PBEsol run on bare a-InGaZnO4, band of the Ga-C stretch of CH3 bonded to Ga (one mode per cell) at the reacting site before the step AlMe2* → AlMe* + Me* (earlier: AlMe3 monomer dissociates at its bond to Me), cell area 1.2 nm² (remark: such values missed their lab check in r2SCAN+rVV10; one small patch, and a learned potential made the glass) finished: harmonic wavenumber = 577 cm-1
rev-vdW-DF2 run on hydroxylated α-cristobalite SiO2(101) (single silanols, 4.9 OH/nm²), band of the scissor of CH2 bonded to C and N (mixed with the antisymmetric deformation of CH3 bonded to C; one mode per cell) at the reacting site before the step O-Hf(NEtMe)(OH)2* + H2O → O-Hf(OH)3* + HNEtMe (earlier: Hf(NEtMe)4 binds at O-H and loses NEtMe as HNEtMe, then H2O replaces the grafted group's NEtMe with OH, releasing HNEtMe (twice)), cell area 1.6 nm² (remark: such values missed their lab check in r2SCAN+rVV10) finished: harmonic wavenumber = 1427 cm-1